First-principles data

According to r²SCAN, an In atom (bonded to 6 O; 3.92 Å from the defect) at interstitial H (charge -1; as a hydroxyl; nearest metals Ga at 2.3 Å, In at 2.6 Å, In at 2.7 Å, Ga at 2.7 Å and Ga at 2.7 Å) in amorphous In-Ga oxide (In:Ga = 1:1) (remark: not checked against measurements; a learned potential made the glass; metals trap two of the electrons, and in HSE06 such forms are almost never as stable as charge +1; includes a lasting rearrangement of the glass; without the cell's charged background, about 0.2 eV higher per unit of positive charge; with the core hole its sign may differ) has an In 1s XPS binding energy shift (initial-state approximation) referenced to the mean of all In sites in the defect-free film of -0.22 eV and a ΔEB(In 1s, initial state) with respect to the same site in the defect-free cell of 0.10 eV. According to r²SCAN, an In atom (bonded to 5 O; 3.43 Å from the defect) at interstitial H (charge +1; as a hydroxyl; nearest metals Ga at 2.3 Å, Ga at 2.7 Å, In at 2.7 Å, Ga at 2.8 Å and Ga at 2.9 Å) in amorphous indium gallium oxide with an atomic In:Ga ratio of 1:2 (remark: not checked against measurements; a learned potential made the glass; includes a lasting rearrangement of the glass; without the cell's charged background, about 0.2 eV higher per unit of positive charge; with the core hole its sign may differ) has an In 1s XPS binding energy shift (initial-state approximation) referenced to the mean of all In sites in the defect-free film of 0.00 eV and a ΔEB(In 1s, initial state) with respect to the same site in the defect-free cell of 0.01 eV. At the r²SCAN level, an In atom (bonded to 6 O; 3.72 Å from the defect) at an O vacancy (charge +2; the missing O was bonded to 1 In and 3 Zn; nearest metals Zn at 2.2 Å, In at 2.3 Å, Zn at 2.3 Å, Zn at 2.9 Å and Zn at 3.7 Å) in amorphous multicomponent oxide with In, Ga and Zn cations in a mole ratio of 5:1:6 (remark: not checked against measurements; a learned potential made the glass; includes a lasting rearrangement of the glass; without the cell's charged background, about 0.2 eV higher per unit of positive charge; with the core hole its sign may differ) shows an In 1s XPS binding energy shift (initial-state approximation) referenced to the mean of all In sites in the defect-free film of 0.19 eV and a ΔEB(In 1s, initial state) with respect to the same site in the defect-free cell of 0.17 eV. At the r²SCAN level, an In atom (bonded to 5 O; 3.55 Å from the defect) at an O vacancy (charge +2; the missing O was bonded to 1 In and 2 Ga; nearest metals Ga at 1.7 Å, In at 2.3 Å, Ga at 2.9 Å, Ga at 3.0 Å and In at 3.5 Å) in amorphous multicomponent oxide with In, Ga and Zn cations in a mole ratio of 3:2:1 (remark: not checked against measurements; a learned potential made the glass; without the cell's charged background, about 0.2 eV higher per unit of positive charge; with the core hole its sign may differ) shows an In 1s XPS binding energy shift (initial-state approximation) referenced to the mean of all In sites in the defect-free film of 0.28 eV and a ΔEB(In 1s, initial state) with respect to the same site in the defect-free cell of 0.04 eV. According to r²SCAN, an In atom (bonded to 5 O; 3.49 Å from the defect) at an O vacancy with one H 4.0 Å away (charge -1; as H on metal; the missing O was bonded to 2 In and 2 Zn; the metals nearest to the vacant site are Ga at 1.6 Å, In at 1.6 Å, Zn at 2.1 Å, Ga at 3.2 Å and Zn at 3.4 Å) in amorphous multicomponent oxide with In, Ga and Zn cations in a mole ratio of 3:1:1 (remark: not checked against measurements; a learned potential made the glass; it may ionize in a larger cell; metals trap two of the electrons, and in HSE06 such forms are almost never as stable as charge +1; without the cell's charged background, about 0.2 eV higher per unit of positive charge; with the core hole its sign may differ) has an In 1s XPS binding energy shift (initial-state approximation) referenced to the mean of all In sites in the defect-free film of -0.24 eV and a ΔEB(In 1s, initial state) with respect to the same site in the defect-free cell of -0.21 eV. According to r²SCAN, an In atom (bonded to 6 O; to 7 O without the defect; 2.58 Å from the defect) at an O vacancy holding one H (charge +1; as H on metal; the missing O was bonded to 3 In and 1 Zn; nearest metals In at 2.2 Å, In at 2.3 Å, Zn at 2.5 Å, In at 2.6 Å and Ga at 3.3 Å) in amorphous In-Ga-Zn oxide (In:Ga:Zn = 4:1:1) (remark: not checked against measurements; a learned potential made the glass; without the cell's charged background, about 0.2 eV higher per unit of positive charge; with the core hole its sign may differ) has an In 1s XPS binding energy shift (initial-state approximation) referenced to the mean of all In sites in the defect-free film of 0.28 eV and a ΔEB(In 1s, initial state) with respect to the same site in the defect-free cell of 0.24 eV. At the r²SCAN level, an In atom (bonded to 5 O; to 6 O without the defect; 3.72 Å from the defect) at an O vacancy with one H 2.0 Å away (charge -1; as H on metal; the missing O was bonded to 3 In; the metals nearest to the vacant site are In at 1.7 Å, In at 1.7 Å, In at 2.2 Å, Ga at 3.6 Å and Ga at 3.6 Å) in amorphous multicomponent oxide with In, Ga and Zn cations in a mole ratio of 3:1:2 (remark: not checked against measurements; a learned potential made the glass; metals trap two of the electrons, and in HSE06 such forms are almost never as stable as charge +1; without the cell's charged background, about 0.2 eV higher per unit of positive charge; with the core hole its sign may differ) shows an In 1s XPS binding energy shift (initial-state approximation) referenced to the mean of all In sites in the defect-free film of 0.12 eV and a ΔEB(In 1s, initial state) with respect to the same site in the defect-free cell of -0.07 eV.